Simulation summary

Formula  System  Theory  Remark  Result
first transition state in the aqueous cleavage of the Al-O bond of [Al(OH)3-OSi(OH)3]⁻ (a cluster model of a silicate of Al) by HF2⁻  3 further explicit waters, etchant at 1 mol/L, a path on which the metal first binds the new group; at this point: Al-F forms and H transfer  ωB97M-V/SMD//B3LYP-D4  continuum solvation is poor at so high a charge  Al(central)–O(leaving) Wiberg index 0.54; central Al atomic charge (IAO) 1.45 e; IAO charge on the leaving O -1.07 e; Wiberg bond order of the Al–F bond being formed 0.22
transition state in the aqueous cleavage of the Al-O bond of Al(OH)2(H2O)-OSi(OH)3 (a cluster model of a silicate of Al) by water (helped by NH3)  3 further explicit waters, etchant at 1 mol/L, hydrolysis; at this point: Al-O breaks and H transfer  ωB97M-V/SMD//B3LYP-D4  -  Al(central)–O(leaving) Wiberg index 0.17; central Al atomic charge (IAO) 1.50 e; IAO charge on the leaving O -0.91 e